{"compound": "UFe2P2", "space_group": "I4/mmm", "method": "PBEsol+SOC", "average DOS within approximately ±0.4 eV of the Fermi level [states/eV per atom]": 1.316, "largest local magnetic moment (spin contribution) [μ_B]": 0.095, "magnitude of the largest atomic orbital magnetic moment [μ_B]": 0.145}
{"compound": "NaBH3 (110)", "space_group": "#2", "system": "thickness t = 11.2 Å", "method": "DFT-r2SCAN", "theoretical lowest direct bandgap [eV]": 5.152}
{"compound": "Li4CdP2", "space_group": "R-3m", "system": "neutral Li vacancy (6-fold site), 28-atom cell", "method": "WC", "remark": "doubtful", "net μ_spin per cell [μ_B]": 0.257, "largest local magnetic moment (spin contribution) [μ_B]": 0.025}
{"compound": "SbBO3", "space_group": "#2", "system": "sheet, N = 4 layers", "method": "HSE03", "ionization energy [eV]": 6.40}
{"compound": "MnFe2Si", "space_group": "#225", "system": "Cd incorporated on the Si sublattice, 1-in-8 replacement", "method": "PBEsol+DMFT", "largest screened d-shell local moment in the paramagnetic phase [μ_B]": 2.712, "largest instantaneous d-shell moment m_inst [μ_B]": 3.049}
{"compound": "Cd3Zn3SeTe5", "space_group": "P3m1", "system": "neutral Te-on-Zn antisite (next to 1 Se and 3 Te), 36-atom cell, from the pure elements", "method": "DFT-PBEsol", "defect formation energy [eV]": 2.31}
{"compound": "Sr2RhPt3Si4", "space_group": "#115", "system": "Eu incorporated on the Sr sublattice, 1-in-8 replacement", "method": "DFT-r2SCAN", "substitutional energy [eV]": -0.54}
{"compound": "Ca4GeS5", "system": "(100) film, ca. 9 Å thick, in the ordered crystal's own setting", "method": "BLYP", "EA [eV]": 1.80}
{"compound": "MnPdS2", "space_group": "R-3m", "system": "(11-20) surface, 4.7 Å film", "method": "DFT-HSE06", "remark": "doubtful: it includes the strain energy of another functional's geometry", "surface energy per unit area [J/m^2]": 0.34}
{"compound": "AuZn5", "space_group": "#189", "method": "PET-OMat-S (machine-learned potential)", "formation energy from the elements [eV per atom]": -0.11}
{"compound": "ScHfIrPd", "space_group": "#216", "system": "neutral Hf-on-Ir antisite defect, 32-atom supercell, elemental reference states", "method": "DFT-PBEsol", "defect formation energy [eV]": 3.13}
{"compound": "germanium(IV) sulfide", "space_group": "#43", "method": "DFT-HSE06", "theoretical largest spacing between adjacent energy levels near the Fermi level [eV]": 3.543, "theoretical occupied-unoccupied gap [eV]": 3.543, "experiment": "GeS2 (amorphous): optical gap 3.2 eV (298 K, approximate)"}
{"compound": "Zr3Ni4BiAsSb2", "space_group": "#23", "method": "GAM", "formation energy from the elements [eV per atom]": -0.24}
{"compound": "LuYO4 (010)", "space_group": "#8", "system": "thickness t = 7.3 Å", "method": "r²SCAN+D3(BJ)-ATM", "EA [eV]": 1.24}
{"compound": "TiP-type molybdenum monocarbide", "system": "Ti incorporated on the Mo sublattice (site 1 of 2), 1-in-16 replacement", "method": "DFT-r2SCAN", "substitutional energy [eV]": 0.23}
{"compound": "PdNiCu2 (11-20)", "space_group": "#166", "system": "thickness t = 3.9 Å", "method": "AM05", "theoretical band-gap energy [eV]": 0.00}
{"compound": "La5Sn3O", "space_group": "#69", "system": "F incorporated on the O sublattice, 1-in-4 replacement", "method": "DFT-HSE06", "average DOS within approximately ±0.4 eV of the Fermi level [states/eV per atom]": 0.645}
{"compound": "half-Heusler TiPtGe", "system": "Zr incorporated on the Pt sublattice, 1-in-8 replacement", "method": "DFT-PBEsol", "net μ_spin per cell [μ_B]": 3.945, "largest local magnetic moment (spin contribution) [μ_B]": 0.543}
{"compound": "LaPdAuGe2 (100)", "space_group": "#129", "system": "thickness t = 8.8 Å", "method": "HSE12", "average DOS within approximately ±0.2 eV of the Fermi level [states/eV per atom]": 0.486}
{"compound": "Y6As5Bi (010)", "space_group": "#12", "system": "thickness t = 6.2 Å", "method": "DFT-r2SCAN", "mean nearest-neighbour (NN) spacing [Å]": 2.890, "film thickness measured between the outermost atomic centers [Å]": 4.286, "minimum interatomic distance [Å]": 2.822}
{"compound": "CaMg5Ag2", "space_group": "#71", "method": "rMS-RPBEl", "average DOS within approximately ±0.2 eV of the Fermi level [states/eV per atom]": 0.478}
{"compound": "ordered Sn0.375Ge0.625", "space_group": "#25", "system": "neutral Ge vacancy defect (site 3 of 3), calculated in a cell of 32 atoms", "method": "DFT-r2SCAN", "average nearest-neighbor outward relaxation at the defect site [Å]": -0.526, "greatest distance moved by any host atom [Å]": 2.178}
{"compound": "Cu3SbTe4", "space_group": "#31", "system": "Sn incorporated on the Sb sublattice, 1-in-4 replacement", "method": "DFT (LDA)", "average DOS within approximately ±0.4 eV of the Fermi level [states/eV per atom]": 0.410}
{"compound": "Zr8N2O3", "space_group": "#12", "method": "MACE-MPA-0 (machine-learned potential)", "formation energy from the elements [eV per atom]": -1.79}
{"compound": "FrPbSb", "space_group": "#12", "system": "Te incorporated on the Sb sublattice, 1-in-12 replacement", "method": "DFT-PBEsol", "substitutional energy [eV]": -0.57}
{"compound": "SiAs2", "system": "neutral As vacancy (site 3 of 4) in a sheet, 48-atom cell", "method": "DFT (LDA)", "EA [eV]": 5.18}
{"compound": "copper germanium telluride", "space_group": "#8", "system": "Pt incorporated on the Cu sublattice, 1-in-10 replacement", "method": "DFT-r2SCAN", "unit cell dimension a [Å]": 7.339, "lattice constant b [Å]": 12.69, "length of lattice vector c [Å]": 4.274, "average of the 4 shortest interatomic distances from the doping site [Å]": 2.586, "ΔV/V (per-atom volumes) [%]": 0.484}
{"compound": "In3Ga3N4As2", "space_group": "#156", "system": "neutral As-on-Ga antisite defect (site 2 of 3), 36-atom supercell, elemental reference states", "method": "SevenNet-0 (machine-learned potential)", "defect formation energy [eV]": 1.36}
{"compound": "Cu8Si (100)", "space_group": "#139", "system": "thickness t = 3.8 Å", "method": "DFT-r2SCAN", "E_vac − E_F [eV]": 4.17}
{"compound": "BaInP", "space_group": "#62", "method": "DFT-r2SCAN", "unit cell dimension a [Å]": 7.710, "lattice constant b [Å]": 5.030, "length of lattice vector c [Å]": 9.420}
{"compound": "MnCo2Al", "space_group": "#225", "system": "Pt incorporated on the Co sublattice, 1-in-16 replacement", "method": "TM", "average DOS within approximately ±0.4 eV of the Fermi level [states/eV per atom]": 0.533, "spin polarisation near the Fermi level [%]": 71.43, "net μ_spin per cell [μ_B]": 33.02, "largest local magnetic moment (spin contribution) [μ_B]": 2.714}
{"compound": "InGaAl8N4P6", "space_group": "#8", "method": "MACE-MPA-0 (machine-learned potential)", "compression modulus [GPa]": 95}